First-principles data

low-density amorphous structure of InGaZnO4 at 5.24 grams per cubic centimetre, O atom (bonded to 1 In, 1 Ga and 1 Zn at 1.84 to 2.08 Å), quenched, defect-free, sample ID 6; HSE06 on r2SCAN geometries (remark: such values missed their lab check; a learned potential made the glass); ¹⁷O C_Q: 5.11 MHz